Computed values

When Nb$_{13}$Pd$_3$ in R-3m is calculated with DFT (r2SCAN), the magnetic moment per atom is 0.00 μB per atom.